Computed values

Calculations on CaNiPd3Ga6 [P-6m2] with PET-OMat-S (machine-learned potential) yield a second-order elastic constant C44 of 37.36 GPa, a frequency of the highest optical mode at Γ in the computed cell of 198.7 cm-1, a ΔH_mix relative to CaPd₄Ga₆ (P6̄m2) and CaNi₄Ga₆ (P6̄m2) of -12.55 meV atom⁻¹, a ν_VRH of 0.387, a longitudinal sound speed in the polycrystalline material of 4.154 km/s and a S-wave velocity of the polycrystalline material of 1.786 km/s. With rev-vdW-DF2, we obtain for a Ga_Sb center in A15 V₃Sb (substituted fraction x = 1/8) an electronic density of states near the Fermi level (within about 0.4 eV) of 1.063 states/eV per atom. With r2SCAN, we obtain for a (110) film of CaSnO3 (about 12 Å thick (on the ordered crystal's own axes), with Ba for the outermost Ca) (remark: doubtful: the cells may differ in a second way, such as a distortion that only some of them made, so their differences needn't come from the stated change) an electron affinity (EA) of 1.9 eV. With HSE06, we obtain for Tl₂ThF₆ [P6̄2m, No. 189] a theoretical maximum gap around the Fermi energy of 4.764 eV and a theoretical electronic gap between occupied and empty levels of 4.764 eV.